[GGA-PBE] aluminum vanadate [P6₄22]: computed bandgap = 3.35 eV
[r²SCAN] AlMn₄V₂As [P4/mmm]: computed bandgap = 0.00 eV